| compound | case | method | density of states within about 0.2 eV of the Fermi level [states/eV per atom] |
|---|---|---|---|
| umangite (Cu<sub>3</sub>Se<sub>2</sub>) | -1% biaxial strain parallel to (001) | LDA | 0.818 |